Simulation summary

r2SCAN ΔSCF on r2SCAN+rVV10 geometries predicts that an I atom (bonded to Ti of the surface) of reacted SiH2I2 (split into H2ISi (on O and Ti) and I (on Ti)) on bare anatase TiO2(101) (coverage 0.86 per nm²) (remark: its lab check passed, but had no case like this; other products may be lower) has an I 3d5/2 core ionization energy (relative to the vacuum level of the surface with no adsorbate, calibrated using one experimental peak) of 623.88 eV.